Calculated properties

transition-state theory on r²SCAN+rVV10 predicts that the reaction O-H* + Ir(acac)3 → O-Ir(acac)2* + Hacac (Ir(acac)3 = tris(acetylacetonato)iridium) at a full inhibitor layer of (dimethylamino)trimethylsilane (bound by SiMe3(NMe2) + H* → SiC3H9* + C2H7N; 0.7 per nm²) on methylated amorphous SiO<sub>2</sub> with 2.8 Si-CH<sub>3</sub>/nm² and 1.4 OH/nm² (model of SiOCH) (lateral cell area 1.45 nm², under 10 Pa of gas) (remark: not checked against measurements; crowded by its periodic images; one patch of a glass that a learned potential made; the slab may have a lower form; with estimated vibrations) has an Arrhenius activation energy of the surface reaction starting from the adsorbed state at 250 °C of 2.49 eV, a log10(ν / s⁻¹) of the reaction out of the adsorbed state at 250 °C of 10.5, a log10(k/s⁻¹) from the adsorbed state at 250 °C of -13.4 and a log10 of the forward turnover frequency in s⁻¹ at 250 °C, neglecting the reverse reaction of -19.9.